First-principles data

α-quartz SiO2(0001) with 9.7 geminal silanols per nm², C atom (in C12H31N4W; bonded to 3 H and N; C-N 1.47 Å; one of 2 alike) of reacted W(NtBu)2(NMe2)2 (turned into C12H31N4W (with H from the slab, on O)), coverage 0.70 per nm²
functional: r2SCAN on r2SCAN+rVV10 geometries
remark: other products may be lower
ground-state q$_{Bader}$(C): 0.31 e
C Bader charge (core-hole state, incl. hole charge): -0.80 e
extra electrons in the adsorbate's Bader volumes with the core hole relative to the ground state (overestimate of charge transfer): 0.07
highest minus lowest initial-state C 1s core-level shift (CLS) among like atoms: 0.10 eV

Ru(0001) surface with a 1/4 ML p(2×2) oxygen adlayer in hcp hollow sites, C atom (bonded to O and W, and to 3 Ru of the surface; one of 3 alike) of intact adsorbed W(CO)6, coverage 0.99 × 10¹⁴ cm⁻²
functional: r2SCAN on r2SCAN+rVV10 geometries
remark: at best metastable, as a reacted form is lower
ground-state q$_{Bader}$(C): 0.37 e
C Bader charge (core-hole state, incl. hole charge): -0.30 e
extra electrons in the adsorbate's Bader volumes with the core hole relative to the ground state (overestimate of charge transfer): 1.08